First-principles data

Q: What does DFT-HSE06 give for Al3ScO6 (R3)?
A: The calculated widest DOS gap near the Fermi level E_F is 7.203 eV and the calculated energy gap between occupied and unoccupied states is 7.203 eV.

Task: estimate the DFT-r2SCAN result for the WZrN2(11-20) surface (P-6m2) (d_slab = 3.7 Å).
Answer: density of states N(E) averaged over approximately E_F ± 0.2 eV 0.438 states/eV per atom